Task: estimate the DFT-PBEsol result for cubic TaNb3Co8Ga4 in Pm-3m.
Answer: enthalpy of mixing ΔH_mix from the Fm-3m end members TaCo2Ga and NbCo2Ga -0.316 meV atom⁻¹